| formula | symmetry | case | theory | remark | result |
|---|---|---|---|---|---|
| A15 V3Ga | Pm-3n | - | GGA-PBEsol | - | E_form -0.2 eV/atom |
| tetragonal HfTaMn2 | P4/mmm | - | SCAN | - | calculated band gap 0.0 eV |
| L10 VPt | - | - | vdW-DF-cx | doubtful: it includes the strain energy of another functional's geometry | E_form -0.6 eV/atom |
| cubic TiCo | Pm-3m | - | MS-PBEl | doubtful | net magnetic moment μ 0.4 Bohr magnetons per atom |
| VMoWSi3C6 | P3m1 | 1 + 1 superlattice | SCAN | - | DOS within ~0.4 eV of E_F 0.405 states/eV per atom |
| tetragonal TiMoCu | P4/nmm | - | r²SCAN | - | DOS within ~0.4 eV of E_F 0.522 states/eV per atom |
| InCrFCl2 | P4/mmm | - | r²SCAN | - | calculated band gap 0.0 eV |
| Au3InBi2 | I4/mmm | - | SevenNet-0 (machine-learned potential) | - | highest Γ-point phonon frequency of the simulation cell 103.5 cm⁻¹ |